Cu2Sb-type manganese aluminum germanide [P4/nmm] by DFT (PBEsol) -> electronic DOS in a window of about ±0.2 eV centered on the Fermi energy 0.575 states/eV per atom, spin polarization near E_F -46.94 %, largest on-site spin moment 1.783 Bohr magnetons [experimental value: ordered moment = 1.7 μB (Cu2Sb type, for Mn, M(I) site)]
orthorhombic Hf2TiWSi8 [C222] by DFT (PBE) -> unit cell dimension a 8.432 Å, b-axis lattice constant 8.725 Å, c 4.892 Å, crystallographic density D_x 7.506 g/cm^3, average nearest-neighbor distance 2.572 Å, average nearest-neighbor distance around Hf (CN = 14) 2.892 Å
fluorite-type Al2Cu [Fm-3m], Zn_Al center, 1 in 16 by DFT (PBEsol) -> electronic DOS in a window of about ±0.4 eV centered on the Fermi energy 0.278 states/eV per atom
rhombohedral Na2TiWO6 [R3] by DFT (PBEsol) -> enthalpy of formation -2.49 eV atom⁻¹